DFT results

r2SCAN meta-GGA gives Zr4Si4As2SeS in P4mm a volume of 18 Å³/atom.
HSE06 hybrid DFT predicts that Ba2P7Br in P21/m, #11 has a computed band gap of 2.3 eV.
RPBE gives the (010) surface of Nd2Ni2In in Cmmm an adsorption energy of N by RPBE of -0.64 eV.
r2SCAN meta-GGA predicts that Hf5Mg2O12(111) in P-1, #2 has an adsorption energy of whole CH4 in r2SCAN of -0.14 eV.
r2SCAN meta-GGA predicts that Ta3SiC(150) in Cmcm, #63 has a work function of 4.1 eV.
HSE06 hybrid DFT predicts that NaZnInS3 in R3m has a computed least direct gap of 3.13 eV and a computed band gap with spin-orbit coupling of 3.05 eV.
r2SCAN+rVV10 predicts that Na3SbO(001) in Cm, #8 has a surface energy of 0.4 J/m2.
r2SCAN meta-GGA predicts that Ti5Sb6 in P-31c, #163 has a volume of 23 Å³/atom.